When KCuSe (P6_3/mmc, No. 194) is calculated with r²SCAN, the formation enthalpy is -0.81 eV per atom.

We ran r²SCAN on AgZn2InO4 (I-42m, No. 121) and found that its formation enthalpy is -1.28 eV per atom.

We ran mBEEF on Ca2Sn2SbP (P4mm, No. 99) and found that its formation enthalpy is -0.67 eV per atom.

When LiSrP (P4/nmm, No. 129) is calculated with HSE, the formation enthalpy is -1.09 eV per atom.

When ScAl3GeO8 (Cm, No. 8) is calculated with MACE-MPA-0+D3(BJ) (machine-learned potential), the formation enthalpy is -2.99 eV per atom.

When CsCaIrH6 (F-43m) is calculated with PET-OMat-S+D3(BJ) (machine-learned potential), the formation enthalpy is -0.41 eV per atom.

We ran LDA on Ta4TeSe7 (P3m1, No. 156) (remark: doubtful: it includes the strain energy of another functional's geometry) and found that its formation enthalpy is -0.71 eV per atom.

When HgGa4Bi4Te (R3m, No. 160) is calculated with GGA-PBEsol, the formation enthalpy is 0.01 eV per atom.

We ran GGA-PBEsol on SrCuGe (P-6m2, No. 187) and found that its formation enthalpy is -0.41 eV per atom.

When SrGa4Se7 (C2/c, No. 15) is calculated with vdW-DF2, the formation enthalpy is -0.80 eV per atom.

We ran optB88-vdW on AlGaNAs (Pmc21) (remark: doubtful: it includes the strain energy of another functional's geometry) and found that its formation enthalpy is -0.55 eV per atom.

We ran HSE on CdSnSe2 (P4/mmm) and found that its formation enthalpy is -0.49 eV per atom.

We ran GGA-PBEsol on SrTeO4 (P2/c, No. 13) and found that its formation enthalpy is -1.80 eV per atom.

We ran vdW-DF2 on Lu4Te5S (Pm, No. 6) and found that its formation enthalpy is -1.44 eV per atom.

When Rb3SbF6 (R3, No. 146) is calculated with GGA-PBEsol, the formation enthalpy is -2.61 eV per atom.

We ran GGA-PBEsol on RbCdP (P6_3/mmc, No. 194) and found that its formation enthalpy is -0.33 eV per atom.